Simulation summary

- Sn2CaTe3 (P-3m1, trigonal), -2% (0001) biaxial strain: r²SCAN volume 32.1 Å³ per atom